First-principles data

Compound & System & Method & Remark & Total electron ionization (EI) cross-section maximum [Å²] & Electron energy at the peak of the ionisation cross section [eV] \\
\hline
gaseous SeO(OH)2 & name: dihydroxooxoselenium & binary-encounter-Bethe (BEB) theory on Hartree-Fock orbitals with an ωB97M-V threshold & not checked against measurements & 7.71 & 94 \\
gaseous GaCl3(thf) & name: trichloro(tetrahydrofuran)gallium & binary-encounter-Bethe (BEB) theory on Hartree-Fock orbitals with an ωB97M-V threshold & not checked against measurements & 22.0 & 78 \\